First-principles data

Q: What does r²SCAN give for a neutral niobium-on-rhodium antisite (Nb_Rh) in hexagonal Nb₂RhAl₃ (P6₃/mmc, hexagonal) (36-atom cell)?
A: The density of states within about 0.4 eV of the Fermi energy is 0.586 states/eV per atom.

Task: estimate the SOGGA result for the (101) surface of YRuSb2 (P4/nmm) (11.8 Å film).
Answer: density of states within about 0.2 eV of the Fermi energy 0.447 states/eV per atom

Task: estimate the PBEsol result for Co8MnAl3Ga4 (Pm-3m).
Answer: formation enthalpy -0.41 eV atom⁻¹

Task: estimate the MACE-MPA-0 (machine-learned potential) result for a neutral Ni-on-Sb antisite (site 3 of 3) in MgLa2Ni3Sb4 (P-4m2) (30-atom cell, from the pure elements).
Answer: formation energy 1.70 eV

Task: estimate the N12 result for a neutral gold-on-palladium antisite (Au_Pd) in tetragonal Zr₄PdAu (P4/mmm, tetragonal) (24-atom cell).
Answer: density of states within about 0.4 eV of the Fermi energy 0.694 states/eV per atom

Task: estimate the PBEsol result for cubic YScIr₆B (F4̄3m, cubic).
Answer: mean atomic volume 14.6 Å³/atom

Task: estimate the mBEEF result for monoclinic Ti₄S₆TeSe (Cm, monoclinic).
Answer: density of states within about 0.4 eV of the Fermi energy 0.252 states/eV per atom

Task: estimate the WC result for the tetragonal Ni₂HfGe₂ (100) surface (P4/nmm, tetragonal) (3.8 Å film) (remark: doubtful: it includes the strain energy of another functional's geometry).
Answer: E_surf 1.61 J/m²

Task: estimate the vdW-DF-C09 result for the tetragonal HfNb₂Si₂ (100) surface (P4/mbm, tetragonal) (6.8 Å film).
Answer: density of states within about 0.2 eV of the Fermi energy 1.073 states/eV per atom

Task: estimate the r2SCAN+SOC result for a neutral titanium vacancy defect (Vac_Ti) in tetragonal TiMo₇ (P4/mmm, tetragonal) (32-atom cell).
Answer: density of states within about 0.4 eV of the Fermi energy 0.641 states/eV per atom

Q: What does HSE06 give for the (10-10) surface of Mn3Sn (P63/mmc) (4.6 Å film) (remark: doubtful: it includes the strain energy of another functional's geometry)?
A: The E_surf is 0.60 J/m².

Task: estimate the LDA result for the trigonal TiMo₂ (101̄0) surface (P3̄m1, trigonal) (7.6 Å film).
Answer: density of states within about 0.2 eV of the Fermi energy 0.936 states/eV per atom

Q: What does MS1 give for tetragonal SrRuGa (P4/nmm, tetragonal)?
A: The density of states within about 0.2 eV of the Fermi energy is 0.563 states/eV per atom.

Task: estimate the r2SCAN+SOC result for InAlGaP2As (C2).
Answer: theoretical electronic band gap 1.65 eV

Q: What does PBEsol+DMFT give for the orthorhombic Pd₂In (001) surface (Pnma, orthorhombic) (12.4 Å film)?
A: The theoretical electronic band gap is 0.00 eV.

Q: What does HSE06 give for bismuth-site antimony (Sb_Bi) in a sheet of Pd₅BiSe₂ (1 in 4)?
A: The substitution energy is -0.50 eV.

Task: estimate the TM result for a neutral hafnium vacancy defect (Vac_Hf) (site 3 of 3) in rhombohedral Hf₆C₅ (R3̄m, rhombohedral) (33-atom cell).
Answer: density of states within about 0.4 eV of the Fermi energy 0.328 states/eV per atom

Task: estimate the PET-OMat-S (machine-learned potential) result for a neutral tantalum vacancy defect (Vac_Ta) (site 2 of 2) in trigonal PtSnTa₂Se₈ (P3m1, trigonal) (36-atom cell, from the pure elements) (remark: doubtful: it includes the strain energy of another functional's geometry).
Answer: formation energy 2.71 eV

Q: What does HSE06 give for a (010) slab of monoclinic lithium metaplumbate (Li₂PbO₃) (C2/c, monoclinic) (13.9 Å film)?
A: The ionisation energy is 6.35 eV.

Task: estimate the sX-LDA result for a neutral silicon vacancy defect (Vac_Si) in monoclinic Hg₄SiSe₆ (Cc, monoclinic) (44-atom cell).
Answer: theoretical largest energy gap near the Fermi level 0.632 eV and theoretical energy gap between occupied and unoccupied states 0.632 eV

Task: estimate the HISS result for a (110) surface slab of WIr₃Co₂ (about 8 Å thick (on the ordered crystal's own axes), with Cu for the outermost Co).
Answer: theoretical electronic band gap 0.00 eV

Task: estimate the r2SCAN+rVV10 result for a neutral Ga vacancy in Sc5Ga2N7 (C2/m) (42-atom cell, from the pure elements).
Answer: formation energy 5.61 eV

Q: What does r²SCAN give for carbon-site boron (B_C) (site 1 of 2) in orthorhombic NaLaC₂O₆ (Pmc2₁, orthorhombic) (1 in 8) (remark: doubtful)?
A: The total magnetic moment per cell is 1 μ_B.

Q: What does r²SCAN give for the rhombohedral Au₂SnSb₂ (101̄1) surface (R3̄m, rhombohedral) (10.6 Å film)?
A: The E_surf is 0.67 J/m².

Task: estimate the PET-OMat-S (machine-learned potential) result for tetragonal CaTaGe (P4/nmm, tetragonal) (remark: without LO-TO splitting).
Answer: highest Γ-point phonon frequency 209 cm⁻¹

Task: estimate the HSE06 result for a neutral tantalum-on-aluminum antisite (Ta_Al) in tetragonal Ta₅AlSi₂ (I4/mcm, tetragonal) (32-atom cell, from the pure elements) (remark: doubtful: it includes the strain energy of another functional's geometry).
Answer: formation energy 2.91 eV

Q: What does r²SCAN give for monoclinic HfTaNbWC₄ (Cm, monoclinic)?
A: The mean nearest-neighbour (NN) distance of niobium for a coordination number of 6 is 2.242 Å and the mean nearest-neighbour (NN) distance of tantalum for a coordination number of 6 is 2.231 Å.

Task: estimate the HSEsol result for the hexagonal Co₄Ni₃ (0001) surface (P6₃/m, hexagonal) (7.9 Å film) (remark: doubtful).
Answer: work function 4.80 eV

Task: estimate the PBEsol result for tetragonal MgAg₂SnTe₄ (I4̄2m, tetragonal).
Answer: formation enthalpy -0.26 eV atom⁻¹

Task: estimate the r2SCAN+rVV10 result for a neutral oxygen interstitial defect (Oᵢ) in cubic Fe₄RhPt (F4̄3m, cubic) (24-atom cell, from the pure elements) (remark: doubtful: it includes the strain energy of another functional's geometry).
Answer: formation energy 0.41 eV

Task: estimate the r2SCAN-L result for Ta4AlSi (P4/mcc).
Answer: density of states within about 0.4 eV of the Fermi energy 0.582 states/eV per atom

Task: estimate the r2SCAN-L result for a neutral gallium vacancy defect (Vac_Ga) (site 3 of 3) in monoclinic Ga₃Al₂N₂As₃ (Cm, monoclinic) (40-atom cell, from the pure elements) (remark: doubtful: it includes the strain energy of another functional's geometry).
Answer: formation energy 2.09 eV